DFT results

Compound & Symmetry & Case & Theory & Remark & Result & lab value \\
\hline
orthorhombic Si$_{2}$CN$_{4}$ & Aea2 & H$_{\mathrm{N}}$ center, site 8b, first coordination shell 1 × C, average site–C distance 1.21 Å & r²SCAN with HSE06 band edges & the carriers may be the host's own; a charge may not be stable; the host's gap may be too narrow & (2-/0) thermodynamic transition level above the valence band edge 4.67 eV; (2-/0) thermodynamic transition level below the conduction band edge 1.11 eV & - \\
baddeleyite-type HfO$_{2}$ & - & Au$_{\mathrm{Hf}}$ center, spin magnetic moments of 0 and 1 μB in charge states -1 and -2, respectively & HSE06 & - & (2-/-) thermodynamic transition level above the valence band edge 3.39 eV; (2-/-) thermodynamic transition level below the conduction band edge 2.33 eV & - \\
wurtzite GaN & - & V$_{\mathrm{Ga}}$–B$_{\mathrm{Ga}}$ complex, spin magnetic moments of 2 and 1 μB in charge states -1 and -2, respectively & HISS & this method missed its lab check & (2-/-) thermodynamic transition level above the valence band edge 2.28 eV; (2-/-) thermodynamic transition level below the conduction band edge 1.78 eV & - \\
diamond cubic Si & Fd-3m & Pt on Si's site, in its lowest form at each charge & HSE06 & the spin is unsure & (-/0) thermodynamic transition level above the valence band edge 0.90 eV; rate of change with pressure of E$_{T}$ − E$_{V}$ for the (0/-1) level 2 meV/GPa; rate of change with pressure of E$_{C}$ − E$_{T}$ for the (0/-1) level -19 meV/GPa & Si (Fd-3m): defect level above the valence band 0.87 eV (for Pt, acceptor) \\